DFT results

r2SCAN run on LiNO3 (10-11) surface [R-3c], top layer a half layer of LiO2, then NO finished: surface energy = 0.37 J/m²
r2SCAN run on (NbxFe1−x)2O5 (x = 0.9375) [C2/c], random mixed crystal finished: mixing energy = 12.6 meV/atom, interaction parameter = 0.755 eV per shared site, net spin moment = 0.05 μB/atom, density = 5.22 g/cm³, volume above Vegard's law = 0.1 %